CuAsSe (space group Pbcn, #60) by r2SCAN+rVV10 → shear modulus μ 29 GPa, Young's modulus 76 GPa
La2Cu6Ti7TaO24 (space group R-3, #148) by DFT (r2SCAN) (remark: the magnetic order is undecided) → highest magnetic moment on any atom 0.41 μB, spontaneous magnetization 0.08 T, magnitude of the spin polarization at the Fermi level 100 %, energy gain of the FM state over the most stable alternative spin configuration 2 meV per magnetic atom
SrCa3Hf4O12 (space group R3) by r2SCAN, at 0 K, by one route → spontaneous polarization 36.9 μC/cm²
beta-Ca2SiO4 by DFT (r2SCAN) → mass density 3.34 g/cc, formation energy ΔEcp relative to the most competing phases 15 meV per atom, cohesive energy per atom 6.19 eV per atom; vs experiment: density = 3.27 g/cm³ (form I, monoclinic)
CaCoRuSi2 (space group I-4m2, #119) by DFT (r2SCAN) → cell volume per atom 15.9 Å³/atom
CsY4Ge5 (space group Cmcm) by DFT (r2SCAN) → total magnetic moment per atom 0.00 μ_B/atom
AcCo2Si2(110) surface (space group P2_1/c, #14) by RPBE → O adsorption energy (RPBE) -1.34 eV
Ba4La2Cu5TaO14 (space group P4/mbm), (101) surface by DFT-PBEsol (remark: perhaps lowered by a distortion) → E_surf 1.04 J/m2
Ni4Cu4Bi3Sb (space group Fm-3m, #225) by r2SCAN+rVV10 → total magnetic moment per atom 0.00 μ_B/atom
WMoO6 (space group P-6) by r2SCAN+U → shear modulus μ 31 GPa, Young's modulus 75 GPa
Ni2Pd2Pt5(001) surface (space group I4/mmm, #139) by DFT (r2SCAN) → work function φ 5.03 eV
La3AsSe3 (space group R3c, #161) by hybrid DFT (HSE06) → calculated band gap 1.45 eV
double perovskite La2MgIrO6(111) surface by HSE06, as a correction to r2SCAN (remark: about 1.7 eV less on a face of like energy) → HSE06 electron affinity 4.01 eV, ionization energy (HSE06) 5.57 eV
TaW3 (space group Pm-3n, #223) by DFT (r2SCAN) → ΔEf 0.12 eV per atom
gamma-InSe by DFT (r2SCAN) → calculated band gap 0.92 eV; vs experiment: band gap = 1.29 eV (γ)
MoGaGe2 (space group I4/mmm) by r2SCAN+rVV10 → mass density 7.87 g/cc, formation energy ΔEcp relative to the most competing phases 160 meV per atom, cohesive energy per atom 4.28 eV per atom, DOS at the Fermi level 0.28 per eV per atom
LiHgCd3InTe2Se4 (space group P-42_1m, #113) by DFT (r2SCAN) → cell volume per atom 30.2 Å³/atom
Hf4TaN4H (space group I4/m, #87) by DFT-PBEsol → ΔEf -1.52 eV per atom
Nb3Co2Au3 (space group P2/m, #10) by DFT (r2SCAN) → total magnetic moment per atom 0.00 μ_B/atom
alpha-VO(SO4) by r2SCAN+U+rVV10 → calculated smallest valence-to-conduction band separation at the same k-point 1.95 eV
Ta3Ag2Au2(001) surface (space group I4/mmm, #139) by DFT (r2SCAN) → E_surf 1.06 J/m2
CsTh2Te3 (space group P6_3/mmc, #194) by DFT (r2SCAN) → total magnetic moment per atom 0.00 μ_B/atom
Er2Pt9Ga3(001) surface (space group Cmcm, #63) by DFT (r2SCAN) → E_surf 1.55 J/m2
VReSi4 (space group C2/m) by DFT (r2SCAN) → bulk modulus B 222 GPa